Calculated properties

At the r2SCAN+rVV10 level, the reaction Si-N + HCl → Si-Cl + H-N of one molecule with one Si-N bond in hydrogenated silicon-rich silicon nitride (SRN, a-SiN:H, H atomic fraction 13%) represented by Si₅₂N₅₆H₁₆ (at one 1.76 Å bond picked for a low product, with the attacked Si bonded to 1 H, 2 N and 1 Si, and the leaving N to 3 Si at angles of 119° and 125° to the bond) (remark: the glass is a bond-switching model) shows a computed E_LUMO − E_HOMO at Γ for the starting cell without the molecule of 2.65 eV, a computed Γ–Γ gap of the periodic cell at the reactant-complex geometry of 2.66 eV and a computed cell bandgap at the Γ point after the reaction of 2.75 eV.
At the PBE0-D3(BJ) on r2SCAN+rVV10 geometries level, the reaction Hf-N + H2 → Hf-H + H-N of one molecule with one Hf-N bond in amorphous-phase Hf₂Si₂O₅N₂ (attack at Hf with 3 O and 4 N nearest neighbors, breaking a typical 2.22 Å bond to N, which has 4 Hf neighbors and bond angles of 94°, 112° and 113° with that bond) (remark: a learned potential made the glass; the attacked bond doesn't fully break) shows a computed electronic gap of the cell at k = 0 in the transition state (TS) of 4.91 eV and a computed cell bandgap at the Γ point after the reaction of 4.86 eV.
At the PBE0-D3(BJ) on r2SCAN+rVV10 geometries level, the reaction Si-O + HCl → Si-Cl + H-O of one molecule with one Si-O bond in SiO₂ (amorphous, densified) (one representative site, d(Si–O) = 1.63 Å, ∠Si–O–Si = 124°, attacked Si bound to 4 O, leaving O to 2 Si) (remark: the glass is a bond-switching model; the attacked bond doesn't fully break) shows a computed electronic gap of the cell at k = 0 in the transition state (TS) of 7.01 eV and a computed cell bandgap at the Γ point after the reaction of 7.30 eV.
At the PBE0-D3(BJ) on r2SCAN+rVV10 geometries level, the reaction Nb-O + NH3 → Nb-NH2 + H-O of one molecule with one Nb-O bond in amorphous Nb2O5 (at one 1.86 Å bond picked for a low product, with the attacked Nb bonded to 5 O, and the leaving O to 2 Nb at an angle of 110° to the bond) (remark: a learned potential made the glass) shows a computed E_LUMO − E_HOMO at Γ for the starting cell without the molecule of 4.88 eV and a computed Γ–Γ gap of the periodic cell at the reactant-complex geometry of 4.82 eV.
At the PBE0-D3(BJ) on r2SCAN+rVV10 geometries level, the reaction Si-O + H2S → Si-SH + H-O of one molecule with one Si-O bond in BPSG (Si₂₈B₆P₄O₇₅ model, Si:B:P = 14:3:2) (one representative site, d(Si–O) = 1.62 Å, ∠Si–O–Si = 143°, attacked Si bound to 4 O, leaving O to 2 Si) (remark: the glass is a bond-switching model) shows a computed E_LUMO − E_HOMO at Γ for the starting cell without the molecule of 7.73 eV, a computed Γ–Γ gap of the periodic cell at the reactant-complex geometry of 6.17 eV, a computed electronic gap of the cell at k = 0 in the transition state (TS) of 6.40 eV and a computed cell bandgap at the Γ point after the reaction of 6.69 eV.
According to PBE0-D3(BJ) on r2SCAN+rVV10 geometries, the reaction Si-O + HCl → Si-Cl + H-O of one molecule with one Si-O bond in amorphous-phase La₂Si₂O₇ (one representative site: d(Si–O) = 1.69 Å, attacked Si neighbors 4 O, leaving O neighbors 2 Si + 1 La, ∠Si–O–X = 90°, 135° from this bond) (remark: a learned potential made the glass; the highest of 3 saddles; leaves out any barrier to the bond's final parting) has a computed electronic gap of the cell at k = 0 in the transition state (TS) of 6.01 eV.
According to PBE0-D3(BJ) on r2SCAN+rVV10 geometries, the reaction Al-O + CH3OH → Al-OCH3 + H-O of one molecule with one Al-O bond in amorphous-phase LaAlO₃ (at a single typical bond 1.81 Å long, where the attacked aluminum has 4 Al–O bonds and the leaving oxygen has 2 O–Al and 2 O–La bonds, the reacting one at 94°, 97° and 158° to the others) (remark: a learned potential made the glass) has a computed E_LUMO − E_HOMO at Γ for the starting cell without the molecule of 6.00 eV and a computed Γ–Γ gap of the periodic cell at the reactant-complex geometry of 6.12 eV.
At the PBE0-D3(BJ) on r2SCAN+rVV10 geometries level, the reaction Si-O + HBr → Si-Br + H-O of one molecule with one Si-O bond in amorphous Si4O5N2 (at one 1.64 Å bond picked as typical, with the attacked Si bonded to 3 O and 1 N, and the leaving O to 2 Si at an angle of 117° to the bond) (remark: a learned potential made the glass) shows a computed E_LUMO − E_HOMO at Γ for the starting cell without the molecule of 5.80 eV, a computed Γ–Γ gap of the periodic cell at the reactant-complex geometry of 5.78 eV, a computed electronic gap of the cell at k = 0 in the transition state (TS) of 5.74 eV and a computed cell bandgap at the Γ point after the reaction of 5.86 eV.
At the r2SCAN+rVV10 level, the reaction Si-O + NH3 → Si-NH2 + H-O of one molecule with one Si-O bond in amorphous Y2Si2O7 (at one 1.64 Å bond picked as typical, with the attacked Si bonded to 4 O, and the leaving O to 2 Si and 1 Y at angles of 101° and 121° to the bond) (remark: a learned potential made the glass; the highest of 2 saddles) shows a computed electronic gap of the cell at k = 0 in the transition state (TS) of 4.70 eV.
According to PBE0-D3(BJ) on r2SCAN+rVV10 geometries, the reaction P=O + H2 → P(H)-OH of one molecule with one P=O bond in phosphosilicate glass with one P to eight Si (modelled as Si32P4O74) (at one 1.45 Å bond picked as typical, with the attacked P bonded to O at 1.45, O at 1.57, O at 1.58 and O at 1.58 Å, and the double bond's O to 1 P) (remark: the glass is a bond-switching model) has a computed E_LUMO − E_HOMO at Γ for the starting cell without the molecule of 7.51 eV, a computed Γ–Γ gap of the periodic cell at the reactant-complex geometry of 7.59 eV, a computed electronic gap of the cell at k = 0 in the transition state (TS) of 6.62 eV and a computed cell bandgap at the Γ point after the reaction of 7.37 eV.
According to PBE0-D3(BJ) on r2SCAN+rVV10 geometries, the reaction Se-Se + H2O → Se-OH + H-Se of one molecule with one Se-Se bond in amorphous-phase As₂Se₃ (d(Se–Se) = 2.36 Å for a single typical bond, attacked Se: 1 Se, 1 As, leaving Se: 1 Se, 1 As, 108° to the bond) (remark: a learned potential made the glass; the highest of 2 saddles) has a computed electronic gap of the cell at k = 0 in the transition state (TS) of 2.44 eV.
At the PBE0-D3(BJ) on r2SCAN+rVV10 geometries level, the reaction Ga-O + H2S → Ga-SH + H-O of one molecule with one Ga-O bond in amorphous-phase Ga₂O₃ (at one Ga–O–Ga bridge of 103° chosen for a low-energy transition state and product, scissile bond 1.79 Å, 4 O around the attacked Ga, 2 Ga around the leaving O) (remark: a learned potential made the glass; the molecule falls apart with next to no barrier; the attacked bond doesn't fully break) shows a computed cell bandgap at the Γ point after the reaction of 3.54 eV.